Calculated properties

[PET-OMat-S (machine-learned potential)] Fe3PtPdNi3 (space group P4mm, tetragonal), Ag_Pd center, on 1 of 4 sublattice sites: energy of substitution = 1.07 eV
[SevenNet-0 (machine-learned potential)] In2Al4AsSb5 (space group P1, triclinic), Mg_In center (next to 1 As and 3 Sb), on 1 of 4 sublattice sites: energy of substitution = -0.54 eV
[PET-OMAD-S (machine-learned potential)] MgY4Ga3 (space group P4/mmm), Zn substituting for Mg, 1 in 4: energy of substitution = -0.69 eV
[MS1] ordered In0.75Ga0.25P0.5Sb0.5 (space group P1, triclinic), Sn_Sb center (site 2 of 2), on 1 of 8 sublattice sites (remark: doubtful: it includes the strain energy of another functional's geometry): energy of substitution = 0.67 eV